Calculated properties

the gas-phase protolysis Ru(C2H5)Cp(CO)2 + CH3SH → Ru(CH3S)Cp(CO)2 + C2H6 was studied in ωB97X-D3(BJ), where its entropy of activation at 298 K with respect to the free reactants (singlet channel, 1 bar standard state) equals -166.5 J/(mol K) and its ΔE_ZPE (singlet TS minus separated reactants) equals -4.5 kJ/mol. Within r2SCAN+rVV10, MoCl5 on pristine hexagonal wurtzite ZnO(10-10) (molecular adsorbate, areal density 0.75 nm⁻²) (remark: not checked against measurements; a bond of the surface opens) is found to have a binding energy to the surface (negative if bound) of -3.75 eV.